DFT results

r²SCAN-L gives Be<sub>6</sub>CdHgSe<sub>8</sub> (F-43m) (on the lattice of Be6CdHgS8) an energy at which optical absorption first reaches 10 per micrometre of 3.446 eV, a R at 589 nm of 22.73 %, a n at 589 nm of 2.822, a k (589 nm) of 0.000, a n at 193 nm of 3.197 and a k (193 nm) of 2.384.